Compound  Symmetry  Case  Method  Remark  Result
Ta2NbC3  P-6m2, no. 187  -3% uniaxial strain along [0001]  DFT-r2SCAN  doubtful: the k-mesh, or the interpolation on it, may be too coarse  elastic strain energy 23.35 meV/atom; tension-positive uniaxial stress -21.08 GPa
InAlPAs  Pmm2  +1.5% biaxial strain in the (001) plane, other dimensions held  DFT-PBEsol  -  elastic strain energy 5.046 meV/atom; average in-plane normal stress (+ tensile, − compressive) 2.201 GPa
In2Ga6TeSe7  P3m1, no. 156  +5.4% shear strain between [1-100] and [0001]  PET-OMAD-S+D3(BJ) (machine-learned potential)  -  elastic strain energy -0.611 meV/atom; τ -0.213 GPa
tungstia (WO3)  P1, no. 1  -2.25% biaxial strain in the (001) plane, other dimensions held  MACE-MPA-0 (machine-learned potential)  doubtful  elastic strain energy 12.49 meV/atom; average in-plane normal stress (+ tensile, − compressive) -5.649 GPa
Mo2Pt3Pd  Pmm2, no. 25  +1% biaxial strain in the (001) plane  EAM (force field)  -  elastic strain energy 2.374 meV/atom; average in-plane normal stress (+ tensile, − compressive) 2.427 GPa
Pb2ZrHfO6  P4mm, no. 99  +0.5% biaxial strain in the (001) plane  MACE-MPA-0 (machine-learned potential)  -  elastic strain energy 0.505 meV/atom; average in-plane normal stress (+ tensile, − compressive) 1.091 GPa
CuH  P63mc  +1% biaxial strain in the (10-10) plane  CHGNet 0.3.0 (machine-learned potential)  -  elastic strain energy 0.387 meV/atom; average in-plane normal stress (+ tensile, − compressive) 0.657 GPa
BaCaMg4P4  P2/m  +2% biaxial strain in the (100) plane  MACE-MPA-0 (machine-learned potential)  -  elastic strain energy 7.155 meV/atom; average in-plane normal stress (+ tensile, − compressive) 2.375 GPa
AuHgSn8  C222, no. 21  +1.6% uniaxial strain along [100]  PET-MAD-S 1.6 (machine-learned potential)  -  elastic strain energy 0.806 meV/atom; tension-positive uniaxial stress 0.610 GPa
TiVSi4  Amm2, no. 38  +2.4% biaxial strain in the (001) plane  PET-MAD-S 1.6 (machine-learned potential)  -  elastic strain energy 17.17 meV/atom; average in-plane normal stress (+ tensile, − compressive) 8.275 GPa
W3Mo5N8  P3m1, no. 156  +2% biaxial strain in the (0001) plane  DFT-PBE  -  elastic strain energy 13.37 meV/atom; average in-plane normal stress (+ tensile, − compressive) 10.85 GPa
Al2Cu  P-3m1, no. 164  -2% biaxial strain in the (0001) plane  EAM (force field)  -  elastic strain energy 10.38 meV/atom; average in-plane normal stress (+ tensile, − compressive) -6.412 GPa
GaAlAs2  P3m1  -1.5% biaxial strain in the (0001) plane  GFN1-xTB (tight binding)  -  elastic strain energy 4.456 meV/atom; average in-plane normal stress (+ tensile, − compressive) -2.135 GPa
Ti7V  P-6m2, no. 187  +2% biaxial strain in the (0001) plane  MEAM (force field)  -  elastic strain energy 8.207 meV/atom; average in-plane normal stress (+ tensile, − compressive) 3.718 GPa
Pt2Si3  P6_3/mmc, no. 194  -2.25% biaxial strain in the (0001) plane  MACE-MPA-0 (machine-learned potential)  -  elastic strain energy 13.96 meV/atom; average in-plane normal stress (+ tensile, − compressive) -6.211 GPa
beta′-NbRu  -  -2.4% uniaxial strain along [110]  DFT-PBE  doubtful  elastic strain energy 4.843 meV/atom